First-principles data

Crystal; Case; Functional; Remark; Result
oxygen vacancy in amorphous In–Ga–Zn–O (In:Ga:Zn = 2:3:1); mean over sites; DD-PBE0; "a learned potential made the glass; not checked against measurements; some of its traps are shallow in r2SCAN, and may ionise in a larger cell"; transition level below conduction band (+2/0) 0.33 eV
P on N's site beside a vacancy of N in free-standing monolayer h-BN; -; r²SCAN+rVV10 + SOC; "the conduction band edge is a weakly bound state; such values missed their lab check"; "transition level below conduction band (+1/0) 4.04 eV; transition level below conduction band (0/-1) 1.72 eV"